Computed values

| Crystal | Space group | Case | Method | Remark | Electronic density of states near the Fermi level (within about 0.4 eV) [states/eV per atom] |
|---|---|---|---|---|---|
| BaCd11 | I41/amd | Hg substituting for Cd (site 2 of 3), 1 in 22 | vdW-DF-cx | doubtful: the average over energy may be far from the value at the Fermi level itself, and can even change the other way | 0.288 |
| HfZrC | Pmn21, orthorhombic | Hf-site Na, 1 in 8 | r²SCAN | - | 0.607 |